DFT results

According to r2SCAN, FeGeOS [Pca21] has a hole mass (along c) of 9.3 m_e, a hole mass (along a) of 19 m_e and a hole mass (along b) of 32 m_e.
At the r2SCAN level, MgMnHfS<sub>4</sub> [Imma] shows a hole mass (along a) of 0.68 m_e, a hole mass (along b) of 1.2 m_e and a hole mass (along c) of 3.5 m_e.
At the r2SCAN level, ZnBe<sub>2</sub>Te<sub>3</sub> [Cc] shows a hole mass (at 9° from the normal to the ab plane) of 0.35 m_e, a hole mass (at 9° from a) of 0.52 m_e and a hole mass (along b) of 0.64 m_e.
According to r2SCAN, Gd<sub>2</sub>HfO<sub>5</sub> [C2/c] has a hole mass (at 10° from [101]) of 2.2 m_e, a hole mass (along b) of 2.7 m_e and a hole mass (at 17° from [10−1]) of 3.1 m_e.
At the r2SCAN level, Cu<sub>2</sub>MnSiS<sub>4</sub> [Pmn2<sub>1</sub>] shows a hole mass (along a) of 0.88 m_e, a hole mass (along c) of 2.7 m_e and a hole mass (along b) of 3.4 m_e.
At the r2SCAN+rVV10 level, PH<sub>2</sub>F<sub>3</sub> [Cmc2<sub>1</sub>] shows a hole mass (along a) of 2.4 m_e, a hole mass (along c) of 3.1 m_e and a hole mass (along b) of 3.6 m_e.
At the r2SCAN level, BaSr<sub>2</sub>F<sub>7</sub> [C2/m] shows a hole mass (at 20° from a) of 4.4 m_e, a hole mass (at 10° from [101]) of 15 m_e and a hole mass (along b) of 19 m_e.
At the r2SCAN+U level, NaVMo2O8 [C2/m] shows a hole mass (along b) of 2.6 m_e and a hole mass (at 2° from a) of 6.8 m_e.
According to r2SCAN+rVV10, Ba<sub>2</sub>Se<sub>3</sub> [C2/m] has a hole mass (at 20° from a) of 0.78 m_e, a hole mass (along b) of 0.92 m_e and a hole mass (at 20° from the normal to the ab plane) of 1.1 m_e.
According to r2SCAN+rVV10, PbTcI<sub>6</sub> [C2/m] has a hole mass (along b) of 0.88 m_e, a hole mass (at 5° from a) of 1.2 m_e and a hole mass (at 5° from the normal to the ab plane) of 1.2 m_e.
According to r2SCAN, Ra<sub>4</sub>PbO<sub>5</sub> [I4] has a hole mass (in the ab plane) of 9.8 m_e and a hole mass (along c) of 1.2 m_e.
According to r2SCAN+U, VOF [Pnma] has a hole mass (along c) of 2.0 m_e, a hole mass (along b) of 6.7 m_e and a hole mass (along a) of 8.2 m_e.